crystal, case, method, remark, Fermi contact term for ³⁵Cl [MHz], anisotropic ³⁵Cl hyperfine parameter b (A∥ = a + 2b) [MHz]
α-Al2O3, "Si-Cl pair (Si(Al)–Cl(O)), charge +1, spin 1/2, about C1 symmetry, nucleus: Cl with 3 Al at 2.12 to 2.23 Å and 1 Si at 2.38 Å, part of the defect, 2.38 Å from the atom with the most spin", PBEsol on HSE06 geometries, this charge is never the stable one; the isotropic part lacks core polarization; in a test radical the isotropic part was over 25% off the all-electron value, 65.9, 10.7